DFT results

r²SCAN run on Hf3LaN5 (space group Cmcm, no. 63), (130) face finished: ionization energy = 3.44 eV
r²SCAN run on Zn3As2O6 (space group Pbam, no. 55), (121) face finished: ionization energy = 6.42 eV
r²SCAN run on BeHgSe2 (space group I-42d, no. 122), (102) face finished: ionization energy = 5.93 eV
r²SCAN run on SrI2 (space group Pbca, no. 61), (121) face finished: ionization energy = 6.40 eV
r2SCAN+U run on MnMgSi2O6 (space group C2/c, no. 15), (110) face finished: ionization energy = 6.07 eV
r²SCAN run on Ni2O3 (space group R-3c, no. 167), (0001) face finished: ionization energy = 5.39 eV
r²SCAN run on MgGeTeO6 (space group P312), (0001) surface finished: ionization energy = 7.00 eV
r2SCAN+rVV10 run on HgCdSeS (space group R3m), (11-20) surface finished: ionization energy = 5.77 eV